Calculated properties

Formula	Symmetry	System	Functional	Remark	Magnetization M [μ_B/atom]
tetragonal CaCo4In6	No. 121	(0 0 1) surface plane, 9.5 Å thick	GGA-PBEsol	-	0.28
tetragonal CsCo2P2	No. 139	(1 0 0) surface plane, 7.3 Å thick	GGA-PBEsol	-	0.11
tetragonal La2FeCoSn2N2	No. 115	-	GGA-PBEsol	-	0.36
orthorhombic VS2	No. 64	-	rev-vdW-DF2+SOC	-	0.23
tetragonal Ta2MnRu	No. 123	(1 1 0) surface plane, 6.5 Å thick	r²SCAN	-	0.10
Mn8GaGe3	Amm2	-	GGA-PBEsol	-	1.21
MnTiF6	Fm-3m	-	GGA-PBEsol	-	0.62
cubic Sr2TiRuO6	No. 225	-	AM05	-	0.17
tetragonal Co4PtAl5	No. 123	(1 1 0) surface plane, 5.9 Å thick	GGA-PBEsol	-	0.17
orthorhombic LaCrS3	No. 62	(0 0 1) surface plane, 19.4 Å thick	r²SCAN	-	0.60
VRuTe3	R-3	-	PBEsol+SOC	-	0.31
orthorhombic Ru5Ni5IrCo	No. 44	-	r²SCAN	-	0.56
monoclinic MnZrS3	No. 11	(1 0 0) surface plane, 13.9 Å thick	GGA-PBEsol	-	0.90
orthorhombic KScRu2O6	No. 44	-	HSEsol	-	0.40
IrCo2Ni2Al5	P4mm	(110) surface, 8.2 Å film	r²SCAN	-	0.14
tetragonal PuIr2Si2	No. 129	(1 0 0) surface plane, 6.1 Å thick	GGA-PBEsol	not the ground state	1.09